First-principles data

At the HSE06 (relaxed in HSE06) level, oxygen interstitial (O_i) in low-density amorphous InGaZnO$_{4}$, density 5.53 g/cc (at a site where it rests at charge 0 as a peroxide ion, with O bonded to Zn at 1.89 Å, In at 2.10 Å, and O bonded to Ga at 1.88 Å, Zn at 2.13 Å) (remark: a learned potential made the glass; not checked against measurements, and a related check on crystals missed; the RPA puts such levels lower in energy; one site in one model; includes a lasting rearrangement of the glass) shows a (0/2−) defect level below the bottom of the conduction band of 0.88 eV.